DFT results

Crystal	System	Functional	Remark	Result
Ru(0001), with a quarter layer of O in hcp hollows (2×2)	Cl atom (bonded to Si, and to Ru of the surface) of intact adsorbed SiH2Cl2, coverage 0.99 per nm²	r2SCAN+rVV10	at best metastable, as a reacted form is lower	d(Cl–Si) 2.10 angstrom; adsorbate–surface Cl–Ru bond length 2.56 angstrom; vertical offset Δz from the highest non-H atom of the pre-adsorption surface 1.4 angstrom
low-cristobalite SiO2 (101) facet terminated by single silanols at 4.9/nm²	Cl atom (in Cl3Si; bonded to Si; one of 3 alike) of the adsorbed product of the step O-SiMe3* + SiCl4 → O-SiCl3* + SiMe3Cl (earlier: SiMe3(NMe2) binds at O-H and loses NMe2 as HNMe2), adsorption density 0.61 nm⁻²	r2SCAN+rVV10	the product may have lower forms	d(Cl–Si) 2.03 angstrom; vertical offset Δz from the highest non-H atom of the pre-adsorption surface 1.8 angstrom
bare AlN (10-10) substrate	Cl atom (in Cl3Si; bonded to Si; one of 2 alike) of reacted SiCl4 (split into Cl3Si (on Al and N) and Cl (on Al)), adsorption density 1.08 nm⁻²	r2SCAN+rVV10	other products may be lower	d(Cl–Si) 2.03 angstrom; vertical offset Δz from the highest non-H atom of the pre-adsorption surface 3.0 angstrom
(2×2)-O_fcc/Ir(111) at θ_O = 0.25	Cl atom (in Cl2Si; bonded to Si) of reacted Si2Cl6 (split into Cl2Si (on Ir and O), Cl3OSi (with O from the slab, on Ir) and Cl (on Ir)), adsorption density 0.98 nm⁻²	r2SCAN+rVV10	other products may be lower	d(Cl–Si) 2.04 angstrom; vertical offset Δz from the highest non-H atom of the pre-adsorption surface 2.5 angstrom
hydroxylated monoclinic HfO2(-111), with 2.3 terminal OH and 2.3 bridging OH per nm²	Cl atom (bonded to Si; accepting an H bond from O) of intact adsorbed Si(nPr)Cl3, coverage 0.76 per nm²	r2SCAN+rVV10	at best metastable, as a reacted form is lower	d(Cl–Si) 2.24 angstrom; length of the hydrogen bond accepted from oxygen, measured between H and the acceptor 2.24 angstrom; vertical offset Δz from the highest non-H atom of the pre-adsorption surface 2.0 angstrom
clean NiSi(010) surface (indexed in Pnma with b as the shortest axis)	Cl atom (in Cl2HSi; bonded to Si) of reacted SiHCl3 (split into Cl2HSi (on Ni and Si) and Cl (on Si)), adsorption density 0.89 nm⁻²	r2SCAN+rVV10	the thin slab distorts; the surface is metastable, as it has a lower form; other products may be lower	d(Cl–Si) 2.06 angstrom; vertical offset Δz from the highest non-H atom of the pre-adsorption surface 3.0 angstrom
pristine CoSi2(111) terminated by a complete Si–Co–Si triple layer	Cl atom (bonded to Si and Co of the surface) of adsorbed atomic Cl, adsorption density 0.91 nm⁻²	r2SCAN+rVV10	-	adsorbate–surface Cl–Si bond length 2.16 angstrom; adsorbate–surface Cl–Co bond length 2.39 angstrom; vertical offset Δz from the highest non-H atom of the pre-adsorption surface 1.7 angstrom
pristine p(2×2)-reconstructed Si(100) with buckled dimers	Cl atom (bonded to Si of the surface; one of 2 alike) of reacted ZrCl4 (split into Cl2Zr (on Si) and 2 × Cl (on Si)), adsorption density 0.85 nm⁻²	r2SCAN+rVV10	other products may be lower	adsorbate–surface Cl–Si bond length 2.07 angstrom; vertical offset Δz from the highest non-H atom of the pre-adsorption surface 1.6 angstrom
bare β-Si3N4(0001)	Cl atom (bonded to Si of the surface) of reacted AlMe2Cl (split into Al (on N), 2 × CH3 (on Si) and Cl (on Si)), coverage 0.67 per nm²	r2SCAN+rVV10	the surface is metastable, as it has a lower form; other products may be lower	adsorbate–surface Cl–Si bond length 2.06 angstrom; vertical offset Δz from the highest non-H atom of the pre-adsorption surface 1.6 angstrom